Simulation summary

Q: What does r2SCAN give for InGaF<sub>4</sub> (Cmcm)?
A: The highest mode slope is 5.1 cm-1/GPa, the highest mode Gruneisen parameter is 0.34 and the bulk modulus is 38 GPa.